First-principles data

According to rev-vdW-DF2, the surface reaction H₂* → 2 H* over the Al-terminated (110) plane of Al₃Ti (remark: not checked against measurements) has a reaction energy at infinite separation of the adsorbed species of -0.25 eV.
According to rev-vdW-DF2, cyclo[CH₂CH₂CH₂CHCH₂CH₂CHCH]* on Ir(111) has a net Bader charge of the adsorbate of -0.15 e, a work function change upon adsorption at one adsorbate per 1.03 nm² of -1.20 eV and a harmonic ν_max of the adsorbate of 2950 cm-1.
According to optB88-vdW//r2SCAN+rVV10, the reaction F* + BuSH → SBu* + HF (BuSH = butanethiol) on TiN(111) surface with 1 ML of F at the lattice positions of the next N layer (0.93 nm² supercell) (remark: r2SCAN+rVV10 missed its lab check on barriers) has an ETS − EIS, with the adsorbed state as initial state (IS) of 1.72 eV and an energy of the transition state with respect to the separated reactants of 1.15 eV.
At the r2SCAN+rVV10//rev-vdW-DF2 level, the surface reaction CH₃N(C)CH₂CN(CH₃)CH₃_ads → CH₃N(C)CH₂CN(CH₂)CH₃_ads + H_ads on single-crystal Ni(111) (remark: the same calculation in rev-vdW-DF2 missed its lab check) shows an activation energy from the adsorbed reactant of 0.84 eV.
At the PBE0-D3(BJ)/SMD//B3LYP-D4 level, the aqueous reaction Si(CH3)3(OSi(OH)3) + H2O → Si(OH)(CH3)3 + Si(OH)4 (undissociated molecules at 1 mol/L in pure water, no explicit solvent) (remark: checked against only a few measurements) shows a G(products) − G(reactants) at 25 °C of 6.3 kJ mol⁻¹.
According to HSE06 on r2SCAN geometries, an O atom (bonded to 4 In; to 3 In without the defect; 3.73 Å from the defect) at an O vacancy (charge 0; the missing O was bonded to 3 In; nearest metals In at 1.8 Å, In at 1.8 Å, In at 3.0 Å, In at 3.2 Å and In at 3.5 Å) in a-In–Ga–Zn–O with cation ratio In:Ga:Zn = 10:1:1 (remark: such values missed their lab check; a learned potential made the glass) has a ¹⁷O quadrupole coupling constant (C_Q) of -2.51 MHz.
At the r2SCAN on HSE06 geometries level, a complex of an O monovacancy and an O monovacancy in A-type La₂O₃ (charge -3, spin 3/2, on the O site with 4 La at a mean 2.39 Å and the O site with 4 La at a mean 2.39 Å, about C2h symmetry, nucleus: O with 4 La at 2.33 to 2.44 Å, 4.6 Å from the atom with the most spin, mean of 4 alike) (remark: the ground state is unsure; in a test radical the isotropic part was over 25% off the all-electron value) shows a ¹⁷O Fermi contact term of -0.72 MHz and a ¹⁷O dipolar hyperfine coupling T (A∥ = a_iso + 2T) of -0.70 MHz.
According to r²SCAN, an H atom (of a hydroxyl; nearest O at 0.990 and 1.65 Å; its O has In at 2.10 Å (which has 5 O), In at 2.10 Å (6 O)) at interstitial H (charge +1; as a hydroxyl; nearest metals Ga at 2.5 Å, In at 2.7 Å, In at 2.7 Å, In at 2.8 Å and Zn at 3.1 Å) in low-density a-InGaZnO₄ (ρ = 5.53 g/cm³) (remark: such values missed their lab check, which had only other elements; a learned potential made the glass) has a ²H C_Q of 0.212 MHz and a η (EFG) of 0.04.
According to a collision-limit estimate on PBE0-D3(BJ), the gas-phase reaction [Zn(NCO)2]2 → 2 Zn(NCO)2 (remark: not checked against measurements) has a log₁₀ of the upper-bound high-pressure-limit rate coefficient in s⁻¹ at 200 °C of 6.3, a log₁₀ of the upper-bound high-pressure-limit rate coefficient in s⁻¹ at 300 °C of 8.5 and a log₁₀ of the upper-bound high-pressure-limit rate coefficient in s⁻¹ at 400 °C of 10.1.
At the HSE06 ΔSCF level, a Si atom (bonded to 1 O at 1.73 Å and 2 Si at 2.40 Å; 0.0 Å from the defect's centre; 0.2 Å into the Si from the Si/SiO2 interface at the channel's upper face) at a Si dangling bond (backed by two Si and one O) (charge -1; 0.2 Å into the Si from the Si/SiO2 interface at the channel's upper face) in a stack of La-doped HfO₂/SiO₂/Si(001) (remark: atoms' shifts narrowly missed their lab check; one small model of the interface; the frozen core made Si's shifts 12% too large in test molecules) shows a Si 2p CLS vs. the average BE inside defect-free Si of -0.58 eV.
According to optB88-vdW on rev-vdW-DF2 geometries, an ordered monolayer of the phosphonic acid C6H7O3P (R-PO(OH)2 → RPO3H* + H*, R = phenyl, H* on a surface anion) on ZrO₂(1̄11) (monoclinic, clean surface) (packing density 2.25 molecules/nm², 1 per supercell) (remark: not checked against measurements; protons moved, so the layer isn't quite the equation's product) has an average reaction energy per adsorbate (uncoated surface and gas as reference, negative = favourable) of -3.76 eV.
According to HSE06 on r2SCAN geometries, an O atom (bonded to 4 Zn; 3.02 Å from the defect) at an O vacancy holding one H (charge -1; as H on metal; the missing O was bonded to 4 Zn; nearest metals Zn at 1.6 Å, Zn at 1.8 Å, Zn at 1.9 Å, Zn at 2.1 Å and Zn at 2.9 Å) in amorphous Ga-Zn oxide (Ga:Zn = 1:2) (remark: such values missed their lab check; a learned potential made the glass; it may ionize in a larger cell; metals trap two of the electrons, and in HSE06 such forms are almost never as stable as charge +1; the sign means little, as η is near 1) has a ¹⁷O quadrupole coupling constant (C_Q) of -2.48 MHz.
According to r2SCAN-D4//PBE0-D3(BJ), the gas-phase reaction [ZnMe(SMe)]2 → 2 ZnMe(SMe) (remark: not checked against measurements) has a ΔH_diss at 298 K of 106.4 kJ mol⁻¹.
According to transition-state theory on optB88-vdW//r2SCAN+rVV10, RuO4 adsorbed on a full inhibitor layer of acetylacetone (enol) (bound by Hacac → C5H7O2* + ½ H2; 2.7 per nm²), less one molecule per cell, on bare Cu(111) slab (1.48 nm² supercell, gas pressure 10 Pa) (remark: not checked against measurements; the inhibitors move aside, over an unknown barrier; with estimated vibrations) has a log10 of the fractional coverage of physisorbed or chemisorbed intact molecules in equilibrium with the gas at 250 °C, not counting reactions of 0.0.
At the r²SCAN level, an unsupported Ø 1.2 nm nanowire with [100] axial orientation, made of tantalum phosphide (TaP) in I4₁md, No. 109 (24 atoms/cell, cell formula Ta₁₂P₁₂) (remark: not checked against measurements; magnetic here, unlike the bulk, perhaps spuriously; not relaxed again in its lowest spin state) shows an energy per atom relative to the bulk crystal at 0 K of 0.864 eV atom⁻¹ and an effective surface energy γ_eff at 0 K (excess energy per nominal area) of 2.64 J/m2.
According to PBEsol on HSE06 geometries, a complex of an O monovacancy and an In-on-Hf substitution in baddeleyite-type HfO₂ (charge 0, spin 1/2, on the O site with 3 Hf at a mean 2.08 Å, about C1 symmetry, nucleus: In with 5 O at 2.12 to 2.32 Å, part of the defect and with the most spin) (remark: this charge is never the stable one) has an e²Qq/h of ¹¹⁵In of -140 MHz and a Voronoi spin population of the atom of 0.302 electrons.